DFT results

Crystal	Case	Theory	Remark	Result
180° domain wall of (010) orientation in HfO<sub>2</sub> in its polar orthorhombic Pca2_1 structure	with the tetragonal pattern reversed and the polar layers shifted by half a cell, strained across the polar axis by +1.5% along a and 0% along b	r2SCAN+rVV10	not checked against measurements	E<sub>DW</sub> 453.9 mJ/m²; areal energy barrier for the whole domain wall to move by one step, oxygen not leaving its cation tetrahedron 251.5 mJ/m²; polarisation change across the wall, with oxygen remaining in its cation tetrahedron 102.2 μC/cm²; lattice expansion perpendicular to the wall plane 6 pm
w-BeO with a 180° domain wall on (10-10)	IDB* (zigzag) inversion domain wall, biaxial strain +2% normal to the polar axis	r2SCAN+rVV10	not checked against measurements	E<sub>DW</sub> 210.9 mJ/m²; Peierls energy barrier for one-step translation of the whole domain wall 460.3 mJ/m²; lattice depinning field of the domain wall moving as a whole, 0 K 32 MV/cm; polarization change across the domain wall 237.6 μC/cm²